DFT results

transition-state theory on RPBE//r2SCAN+rVV10 predicts that the reaction O-InMe2* + MeOH → O-InMe(OMe)* + CH4 (co-reactant's ligand exchange; following O-H* + InMe3 → O-InMe2* + CH4; the grafted In is bonded to one O and one OH of the surface) on hydroxylated α-cristobalite SiO2(101) (single silanols, 4.9 OH/nm²) (1.63 nm² cell) (remark: r2SCAN+rVV10 missed its lab check on barriers) has a log10 of the rate constant of crossing the barrier in s⁻¹ (from the adsorbed state, 100 °C) of -2.8, a log10 of the rate constant of crossing the barrier in s⁻¹ (from the adsorbed state, 200 °C) of 0.4, a log10 of the rate constant of crossing the barrier in s⁻¹ (from the adsorbed state, 300 °C) of 2.4 and a log10 of the rate constant of crossing the barrier in s⁻¹ (from the adsorbed state, 400 °C) of 3.9.